Computed values

According to r2SCAN meta-GGA, TiCdGeO5 (Cc, #9) has a volume of 12 Å³ per atom.
At the r2SCAN meta-GGA level, TiZrPb2O6 (R3, #146) shows a volume of 14 Å³ per atom.
At the HSE06 hybrid DFT level, CsSb4O6Cl (P6/mmm, #191) shows a calculated band gap of 3.9 eV.
At the r2SCAN+rVV10 level, InRbO2 (R-3m, #166) shows a density of 6.29 g/cm³, an energy above competing phases of -70 meV/atom and a cohesive energy of 4.08 eV/atom.
At the r2SCAN+rVV10 level, ZnIBr (P3m1) shows a density of 4.78 g/cm³, an energy above competing phases of 210 meV/atom and a cohesive energy of 2.17 eV/atom.
At the r2SCAN+rVV10 level, Ga2La2P (R-3m, #166) shows a spin polarisation of the current, negative for the minority spin of 0.0 %, a root-mean-square Fermi velocity of 4.63 10⁵ m/s, a lowest plasma frequency of any direction of 1.92 eV, a resistivity times mean free path of 31.1 10⁻¹⁶ Ω m², a resistivity times mean free path, along the best axis of 24.7 10⁻¹⁶ Ω m² and a resistivity times mean free path, along the worst axis of 64.0 10⁻¹⁶ Ω m².
According to HSE06 hybrid DFT, BaPb2F6 (Immm) has a volume of 18 Å³ per atom.
At the the Bethe-Salpeter equation (on r2SCAN's bands) level, HgBO2 (C2, #5) shows a binding energy of the lowest singlet exciton by the Bethe-Salpeter equation of 0.987 eV, a height of the first bright exciton above the lowest singlet of 0.000 meV, a total oscillator strength of the first bright exciton of 6.35 per nm³, a best-polarised oscillator strength of the first bright exciton of 19.0 per nm³ and a height of the lowest singlet exciton above the lowest triplet of 599.4 meV.
At the r2SCAN meta-GGA level, InPtPa (F-43m, #216) shows a volume of 24 Å³ per atom.
At the PBEsol, at 300 K with vibrations level, ScZr5 (P-62m) shows a volume at 300 K with vibrations by PBEsol of 22.65 Å³ per atom.
At the r2SCAN meta-GGA level, KBe2BO3F2 (R32, #155) shows a density of 2.44 g/cm³, an energy above competing phases of -26 meV/atom and a cohesive energy of 5.81 eV/atom. Experimentally, it has a density of 2.4 g/cm³ (single crystal).
At the r2SCAN+rVV10 level, skutterudite Co2Ge3Se3 shows a magnetic moment of 0.0 μB per atom.
At the isotropic Eliashberg theory in PBEsol level, ReBe4Si (F-43m) shows a superconducting temperature by isotropic Eliashberg theory of 6.4 K.
According to r2SCAN meta-GGA, cubic perovskite BaLiF3 has an electronic permittivity of 2.50, a lowest optical vibration of 138 cm⁻¹ and a top vibration frequency of 501 cm⁻¹.
According to r2SCAN+rVV10, gamma-LiBO2 has a magnetic moment of 0.0 μB per atom.
According to r2SCAN meta-GGA, Ga8Cu3Mo2 (I-43d, #220) has a root-mean-square Fermi velocity of 3.84 10⁵ m/s.
According to r2SCAN meta-GGA, Rb3TaO8 (I-42m, #121) has a density of 4.68 g/cm³, an energy above competing phases of 94 meV/atom and a cohesive energy of 4.31 eV/atom.
According to r2SCAN+rVV10, GaNbO4 (C2/m) has a formation energy of -2.6 eV per atom.
According to anisotropic Eliashberg theory in r2SCAN, SnTh2Po (R-3m, #166) has a superconducting temperature by anisotropic Eliashberg theory in r2SCAN of 0.0 K.
According to r2SCAN, of the electrons alone, at long wavelengths, LuRb2CsF6 (P21/c, #14) has a refractive index of 1.442 and a birefringence of 0.001.
According to HSE06 hybrid DFT, Hg2S3O10 (P2/c, #13) has a calculated least direct gap of 4.56 eV.
At the PET-OMAD, Reuss's bound at 300 K (on a structure that the potential relaxed and DFT didn't) level, BiCoZr (F-43m, #216) shows a Reuss bulk modulus at 300 K by a learned potential of 124 GPa.
At the r2SCAN+rVV10 level, RhKTe2 (R-3m, #166) shows a formation energy of -0.7 eV per atom.
At the r2SCAN meta-GGA level, rock salt PaN shows a density of 13.46 g/cm³, an energy above competing phases of -160 meV/atom, a cohesive energy of 7.37 eV/atom and a states at Fermi level of 0.55 per eV per atom.
At the PET-MAD, harmonic (on a structure that the potential relaxed and DFT didn't) level, AcAsS (P21/m) shows a lowest optical phonon at Γ (negative if imaginary) by a learned potential of 59 cm⁻¹, a highest phonon at Γ without the LO shift by a learned potential of 237 cm⁻¹, a lowest phonon among the waves that double the cell (negative if imaginary) by a learned potential of 35 cm⁻¹, a most imaginary phonon (negative, or 0 if there is none) by a learned potential of 0 cm⁻¹, a top of the phonon spectrum by a learned potential of 270 cm⁻¹ and a mean phonon frequency by a learned potential of 145 cm⁻¹.
According to r2SCAN+rVV10, NbTaAgS4 (P3m1, #156) has a formation energy of -1.0 eV per atom.
At the r2SCAN meta-GGA level, HfScSb (P4/nmm, #129) shows a volume of 23 Å³ per atom.
At the r2SCAN meta-GGA level, Y3Ca2Ge3 (P63/mcm, #193) shows a spin polarisation of the current, negative for the minority spin of 35 %, a lowest plasma frequency of any direction of 0.99 eV, a highest plasma frequency of any direction of 1.03 eV, a resistivity times mean free path of 177.8 10⁻¹⁶ Ω m², a resistivity times mean free path, along the best axis of 174.8 10⁻¹⁶ Ω m² and a resistivity times mean free path, along the worst axis of 184.2 10⁻¹⁶ Ω m².
According to vdW-DF3-opt2, Cs4Ag3Cl3 (P321) (no spin) has a formation energy of -1.3 eV per atom.
According to HSE06 hybrid DFT, Cs3Ta(O2)4 (I-42m) has a calculated band gap of 5.4 eV.
At the HSE06+D3 level, 4H-CdI2 shows a magnetic moment of 0.0 μB per atom.
At the r2SCAN meta-GGA level, BaSr3Pd (Pm-3m) shows a width of the clear window above the lowest plasmon of 0.00 eV, a width of the hyperbolic range of photon energy of 0.00 eV, a chroma C* of 18, a lightness L* of 81, a redness a* of -10 and a yellowness b* of 15.